Simulation summary

We ran r2SCAN ΔSCF on r2SCAN+rVV10 geometries on a surface Mo atom (bonded to H and 10 Mo, and to 2 C of the adsorbate; 0.1 Å above the adsorbate-free surface's top heavy atom) beside intact adsorbed butanal on adsorbate-free Mo(110) (adsorbed at an areal density of 0.89/nm²) (remark: its lab check passed, but had no case like this) and found that its binding energy Eb of the molybdenum 3d5/2 level with respect to the Fermi energy after calibration to one experimental line is 227.83 eV, its XPS chemical shift of Mo 3d5/2 from the substrate component is -0.07 eV, its initial-state contribution to the Mo 3d5/2 core-level shift relative to the substrate peak is 0.04 eV and its screening component of the substrate-referenced molybdenum 3d5/2 binding-energy shift is -0.11 eV. We ran r2SCAN+rVV10 on CoCp2 adsorbed on dried amorphous SiO2, with strained, exposed Si and 1.4 free OH per nm² (coverage 0.69 per nm², intact) (remark: one small patch, and a learned potential made the glass; the surface is metastable, as it has a lower form) and found that its net Bader charge of the adsorbate is 0.15 e, its vacuum level shift ΔE_vac due to adsorption is -1.49 eV and its absolute net spin population of the adsorbate from Hirshfeld analysis is 0.91 μB. When a Zn atom (bonded to 4 O; 3.40 Å from the defect) at interstitial H (charge -1; as H on metal; nearest metals Zn at 1.7 Å, Ga at 1.8 Å, Ga at 3.0 Å, Zn at 3.3 Å and Ga at 3.3 Å) in a-InGaZnO4 (cooling rate 3 K/ps) is calculated with LAK on r2SCAN geometries (remark: such values missed their lab check; a learned potential made the glass; usually not the lowest form at this charge; includes a lasting rearrangement of the glass), the ⁶⁷Zn C_Q is 34.5 MHz. We ran r2SCAN meta-GGA on carbon substituting for oxygen adjacent to strontium substituting for hafnium in baddeleyite-type HfO2 (charge +2, at a 3-fold site of O, C1 symmetry, local vibrational mode: the 2nd highest of 3, mainly a stretch of O-C) and found that its fractional contribution of the defect's carbon atom to the kinetic energy of the mode is 0.67, its mode kinetic energy fraction on O at 1.35 Å from the defect's C is 0.26 and its mode kinetic energy fraction on O at 1.30 Å from the defect's C is 0.05. We ran r2SCAN+rVV10 on the reaction Si-H* + SiHCl3 → Si-Cl* + SiH2Cl2 on hydrogen-terminated silicon (110) surface with one H atom on each topmost Si (lateral cell area: 1.25 nm²) (remark: this method missed its lab check on barriers) and found that its activation barrier from the adsorbed state is 1.91 eV and its TS energy relative to separated reactants is 1.62 eV. We ran RPBE//rev-vdW-DF2 on the bond scission of adsorbed BH3 that gives BH2* and H* on ruthenium (10-11) (remark: not checked against measurements) and found that its ΔE_rxn (species adsorbed separately) is -0.30 eV. When CH2CCH2 adsorbed on tetragonal MoSi2(110) with mixed Mo/Si termination is calculated with rev-vdW-DF2, the ΔZPE of adsorption is 0.05 eV, the net Bader charge of the adsorbate is -1.54 e, the ΔΦ_ads at an area of 1.25 nm² per adsorbate is -0.20 eV and the highest unscaled harmonic adsorbate frequency ω_max is 3070 cm^-1. We ran transition-state theory on r2SCAN+rVV10 on the reaction Hf(OtBu)4 → Hf(OtBu)3* + OtBu* (Hf(OtBu)4 = tetrakis(tert-butoxo)hafnium) at a full inhibitor layer of butanethiol (bound by BuSH → C4H9* + S* + ½ H2; 2.7 per nm²), less one molecule per cell, on bare W(110) (1.48 nm² cell, gas at 10 Pa) (remark: not checked against measurements; from a constrained structure, not a true saddle; the inhibitors move aside, over an unknown barrier; the product can fall back, so it assumes a further step that takes 1 s; with estimated vibrations) and found that its log10 of net reaction events per site per second at 150 °C, disregarding competing reactions is -14.5, its log10 of net reaction events per site per second at 250 °C, disregarding competing reactions is -15.9 and its log10 of net reaction events per site per second at 350 °C, disregarding competing reactions is -16.8.